Simulation summary

Y$_{2}$ZnGa$_{3}$ (space group Fmmm, orthorhombic); r²SCAN; volume: 20.2 Å³ per atom